## Sr2NiMoO6 [I4/m], gap: HSE06, wavelength: 248, period: 100, width: 30, height: 100
r²SCAN+U with the gap of HSE06, with independent particles results
real part of the film's complex refractive index at 248 nm: 2.75
film k at 248 nm: 1.60

## tetragonal ZnAlBS4 [I-4, no. 82]
r²SCAN+rVV10 results
shear modulus: 36 GPa
Young's modulus: 93 GPa